Calculated properties

| Compound | Space group | Case | Theory | Remark | Result |
|---|---|---|---|---|---|
| trigonal Si₃N₄ | #159 | α-Si₃N₄-type, uniaxial-stress tension in the [0001] direction, remaining stresses relaxed | r2SCAN | not checked against measurements | engineering tensile strain at the peak stress 25 % |
| a-In-Ga-O (cation ratio In:Ga = 2:1) | - | O atom (bonded to 1 In and 3 Ga; to 1 In and 2 Ga without the defect; 1.59 Å from the defect) at an O vacancy (charge +2; the missing O was bonded to 2 In and 2 Ga; nearest metals In at 1.8 Å, Ga at 2.1 Å, In at 2.2 Å, Ga at 2.6 Å and Ga at 3.4 Å) | HSE06 on r²SCAN geometries | such values missed their lab check; a learned potential made the glass; includes a lasting rearrangement of the glass; the sign means little, as η is near 1 | quadrupole coupling C_Q of ¹⁷O 3.95 MHz |
| Mn substituting for Al at the Σ3 (112)[11̄0] symmetric tilt grain boundary in IrAl with the CsCl structure | - | area per solute atom of 0.88 nm² | RPBE | not checked against measurements | segregation energy from a substitutional site in bulk IrAl (negative if bound) (most stable site) -0.06 eV |
| hexagonal La₂O₃ | #164 | F_O–Al_La pair, charge +1, at a 6-fold site of O, Cs symmetry, local vibrational mode: the 2nd highest of 4 | r2SCAN | - | share of the mode's kinetic energy (on the defect's Al) 0.43; share of the mode's kinetic energy (on an O 1.80 Å from the defect's Al, the higher in share of 2 such) 0.26; share of the mode's kinetic energy (on an O 1.80 Å from the defect's Al, the lower in share of 2 such) 0.24; angle of the motion from the c axis (for the defect's Al) 90 degrees |
| thermal ALD of W on W(110) using WOCl₄ and H₂ | - | doses: 10 Pa for 2 s then 100 Pa for 10 s, with 5 s purges | a mean-field microkinetic model on rev-vdW-DF2 (worse than guessing on published processes) | this model missed its lab check; depends on steps whose barriers are unknown; no growth of W; that may be false, as this functional puts deposition too far uphill | net W growth per cycle (100 °C) 0.00 atoms/nm²; net W growth per cycle (200 °C) 0.00 atoms/nm²; net W growth per cycle (300 °C) 0.011 atoms/nm² |
| bulk ScF3 | Pm-3m | etch reaction ScF3(s) + 2 C2H6(g) → ScF(C2H5)2(g) + 2 HF(g) | r²SCAN+rVV10 | - | overall reaction energy per atom removed 9.01 eV |
| a-Ga-Zn-O (cation ratio Ga:Zn = 1:1) | - | Ga atom (bonded to 4 O; 1.83 Å from the defect) at an O vacancy (charge +2; the missing O was bonded to 3 Ga; nearest metals Ga at 1.8 Å, Ga at 2.2 Å, Ga at 2.5 Å, Zn at 2.9 Å and Zn at 3.8 Å) | HSE06 on r²SCAN geometries | such values missed their lab check; a learned potential made the glass; includes a lasting rearrangement of the glass | quadrupole coupling C_Q of ⁷¹Ga -15.6 MHz |
| reaction RhCp(CO)2* → RhCp(CO)* + CO* on Rh(211) precovered with 7.9 NH per nm² | - | simulation cell of 1.78 nm² in the surface plane | optB88-vdW//rev-vdW-DF2 | the same calculation in rev-vdW-DF2 missed its lab check on clean surfaces' barriers; an adsorbate's ring lies on the surface, and has nearly left its metal; the barrier may be too high, as the path starts above the reactants' lowest state | activation barrier from the adsorbed reactant 0.77 eV |
| amorphous In-Zn oxide (In:Zn = 1:2) | - | O atom (neighbours Zn at 1.98 Å (which has 4 O), Zn at 2.04 Å (4 O), Zn at 2.06 Å (4 O), In at 2.17 Å (6 O)), defect-free, quenched sample 7, 1 eV broadening, energy scale calibrated to ZnO's measured peak | r²SCAN with half a core hole | not checked against measurements; a learned potential made the glass | peak cross-section of the O K-edge absorption (1st of 2 peaks) 1.34 Mb; peak cross-section of the O K-edge absorption (2nd of 2 peaks) 0.55 Mb |
| intermediate 1 in the scission of the Si-N bond of SiCN (cluster model SiF₃-NHSi(CH₃)₃) by H₃PO₄ in an aqueous medium | - | 3 further explicit waters, etchant at 1 mol/L, associative path; at this point: adduct | B3LYP-D4/C-PCM | - | Si-N distance (bond to the leaving group) 1.696 Å; Si-O distance (new bond) 1.823 Å; angle between the new bond and the bond to the leaving group 90 degrees |
| HO₂⁻ cleavage of the Si–N bond in Si(NH₂)(OH)₂–NHSiH₃ (Si3N4 cluster model) in aqueous solution, without O–O bond scission | - | 3 additional explicit H₂O, etchant at 1 mol L⁻¹, associative reaction path | ωB97M-V/SMD//B3LYP-D4 | this method missed its lab check | Gibbs energy of the product complex relative to the separated reactants (25 °C) -22.3 kJ/mol |
| m-Hf₀.₅Zr₀.₅O₂ (110) slab in vacuum (P21/c, 8 cation layers) | - | alternating Hf and Zr planes, 1 HCl adsorbed per 38 Å² cell on each surface | r²SCAN on r²SCAN+rVV10 geometries | not checked against measurements | surface energy (mean of both faces, relative to the crystal and free HCl at 0 K) 0.6 J/m2; energy relative to the bulk monoclinic (P21/c) phase and free HCl at 0 K 175.8 meV per cation; energy of the crystal that it was cut from relative to the bulk monoclinic (P21/c) phase 0.3 meV per cation; energy change from the bare film (per HCl taken up, negative if favorable) -2.353 eV |
| OH-terminated 4H-SiC(0001) (one OH per surface Si atom) | - | F atom (in CHF2; bonded to C; one of 2 alike) of reacted CF2 (turned into CHF2 (with H from the slab, on O)), adsorbate coverage of 1.02 per nm² | PBEsol ΔSCF on r²SCAN+rVV10 geometries | an idealized termination; other products may be lower | core-level F 1s binding energy (from the vacuum level of the adsorbate-free surface, calibrated to one measured line) 691.83 eV |
| trigonal Al₃Ni₂ | #164 | vacancy-assisted Pt migration, substitutional on the Ni site, paired with V_Ni | r2SCAN | - | Bader charge of Pt (in the lowest state) -4.07 e; magnetic moment of Pt (in the lowest state) 0 μB; relaxation volume (in the lowest state) 5.3 Å³; shortest Pt-Al distance (in the lowest state) 2.46 Å; shortest Pt-Ni distance (in the lowest state) 2.75 Å |
| graphene-supported W_5 cluster | - | most stable configuration found, no reaction with the surface | rev-vdW-DF2 | the same calculation in r2SCAN+rVV10 missed its lab check | binding energy per atom against isolated adatoms (positive if bound) 4.35 eV; energy to detach one atom as an isolated adatom 5.76 eV; energy per atom relative to the bulk metal 3.68 eV; binding energy per atom against free atoms (positive if bound) 5.05 eV; energy to split into adsorbed clusters of 3 and 2 atoms 6.52 eV |
| elementary step N(CH₃)₂* → CH₃NCH₂* + H* on CoSi(100) (Co/Si termination, Si precoverage 12.8 nm⁻²) | - | simulation cell of 1.17 nm² in the surface plane | RPBE//rev-vdW-DF2 | the barrier may be too high, as the path starts above the reactants' lowest state; the surface itself rearranges | activation barrier from the adsorbed reactant 1.44 eV; energy of the transition state less that on the clean surface, both relative to the gas 0.61 eV |
| adsorbate-free Pt(111) | - | reaction ZnEt2 → ZnEt* + Et* (dissociative adsorption), 1.07 nm² slab cell | r²SCAN+rVV10 | not checked against measurements; its electronic state is in doubt | reaction energy (from the separated reactants to the product) -3.28 eV; reaction energy (from the separated reactants to the product, at the best site found) -3.34 eV |
| one vanadium atom adsorbed on a 1T-phase SnS₂ monolayer | - | - | PBEsol | the same calculation in r2SCAN+rVV10 missed its lab check on metal adatoms | adsorption energy from the free atom (negative if bound) -5.341 eV |
| rutile TiO2 | P42/mnm | vacancy of O, charge 0, spin 1, about C1 symmetry, nucleus: O with 3 Ti at 1.88 to 1.98 Å, 8.35 Å from the atom with the most spin | r²SCAN on HSE06 geometries | - | net spin on the atom (in its Voronoi cell) 0.013 electrons |
| the reaction Al(CH3)2Cl* → Al(CH3)2* + Cl* on Al-terminated Al3Ti(110) precovered with 6.4 I per nm² | - | 1.4 nm² cell | r²SCAN+rVV10//rev-vdW-DF2 | the same calculation in rev-vdW-DF2 missed its lab check on clean surfaces' barriers; the layer has a lower arrangement that the search missed; the saddle has no imaginary mode on a rigid slab; the surface itself rearranges; counts from the reactant's rearranged layer; the top may be too high, as its layer is in a higher form than the reactant's | energy of the transition state relative to the gas-phase reactant 0.19 eV |
| monoclinic Al₇ScN₈ | #8 | Re_Al, ordered-alloy cell, site 2a, N coordination number 4, mean interatomic distance to these N atoms 1.91 Å | HSE06 | spin-orbit coupling matters here, and is left out; less sure for a partly filled d or f shell; a charge may not be stable; the host's gap may be too narrow | transition level above valence band (-2/-3) 5.19 eV; transition level below conduction band (-2/-3) 0.16 eV |
| Mg at the Σ27 (115)[11̄0] symmetric tilt grain boundary of fcc Cu | - | dopant on Cu site, 3.01 dopant atoms/nm² | PBEsol + Landauer transport | the same calculation in r2SCAN missed its lab check on pure metals' clean boundaries; may depend on the cell's size; may not be converged | specific resistance added to the clean boundary's 0.021 fΩ m²; specific resistance 0.142 fΩ m²; mean electron reflection probability 13.9 %; Landauer conductance per area 0.9755 ×10¹⁵ S/m² |
| isolated slab with 2 metal-atom layers built from bulk ferroelectric Pca21 HfO₂ in the (001) orientation | - | polar axis along c, 2 H₂O adsorbed on each surface per 26 Å² cell | LDA on r²SCAN+rVV10 geometries | not checked against measurements; includes the effect of the field from its faces' net charge; it may have no barrier to the lower form; only metastable | excess energy per surface area (mean of both faces, relative to the crystal and free H2O at 0 K) -0.470 J/m²; energy relative to the bulk monoclinic (P21/c) phase and free H2O at 0 K -335.8 meV per cation |
| quartz (SiO₂) | #154 | Oᵢ–Zr_Si pair, overall spin moment 1 μB when the defect charge is -1, 0 μB when it is -2, metastable arrangement when it is -2 | DD-r²SCAN | - | mass-weighted displacement ΔQ between the charge states (-1/-2) 12.38 amu^½ Å; largest displacement of an atom between the charge states (-1/-2) 2.13 Å |